Calculated properties

We ran HSE06 hybrid DFT on ordered AlP0.4As0.2Sb0.4 [Imm2] (at 6 GPa) and found that its theoretical E_g is 1.4 eV.
We ran DFT (PBEsol) on CsTlZn2P2 [P-3m1] and found that its modulus of rigidity (Hill average) is 26.62 GPa, its Hill Young's modulus E_H is 66.46 GPa, its elastic constant C11 is 108.1 GPa, its elastic constant C12 is 37.93 GPa and its elastic constant C13 is 17.60 GPa.
When LaPdAuSn2 [P4/nmm] (+1.5% uniaxial strain along [110], other dimensions held) is calculated with r2SCAN meta-GGA, the N(E) within ~0.2 eV of E_F is 0.398 states/eV per atom, the strain energy is 1.880 meV/atom and the uniaxial tensile stress (negative in compression) is 1.742 GPa.
When ordered In0.25Ga0.125Al0.625N [Cm] is calculated with DFT-LDA, the atomic volume is 11 Å^3/atom.
We ran DFT (PBEsol) on Mg4Zn2STe5 [P3m1] and found that its N(E) within ~0.4 eV of E_F is 0.190 states/eV per atom.
We ran DFT (PBEsol) on Fe4CoIn2 [R-3m] (-0.75% uniaxial strain along [0001]) and found that its lattice parameter a is 4.216 Å, its length of lattice vector c is 18.17 Å, its ρ is 9.121 g/cm³, its average nearest-neighbour interatomic distance is 2.442 Å, its distance from cobalt to the closest atom in its first coordination shell is 2.473 Å and its maximum distance from Co to its first-shell neighbors is 2.614 Å.
When ordered In0.75Ga0.25Te0.5Se0.5 [R3m] (+2.4% biaxial strain in the (0001) plane) is calculated with HLE17, the theoretical lowest direct bandgap is 0.291 eV.
We ran DFT (PBEsol) on Au2GaSn2 [Cmc21] and found that its compression modulus is 72 GPa.
We ran PBEsol+DMFT on PtNi2Sn4 [R-3m] and found that its theoretical E_g is 0.0 eV.
When LiFeHfSnO6 [R3] is calculated with r2SCAN+rVV10 (remark: not the ground state), the atomic volume is 11 Å^3/atom.
We ran r2SCAN meta-GGA on HfVCSi [R3m] and found that its ρ is 8.220 g/cm³, its average nearest-neighbour interatomic distance is 2.251 Å, its lattice parameter a is 3.131 Å, its length of lattice vector c is 19.24 Å and its average V-site bond length (3 nearest neighbors) is 2.083 Å.
When HgZn3S2Se2 [R3m] (+1% biaxial strain in the (0001) plane) is calculated with DFT (PBEsol) (remark: doubtful: the gap is so narrow that the bands may be crossed or inverted), the theoretical lowest direct bandgap is 0.139 eV.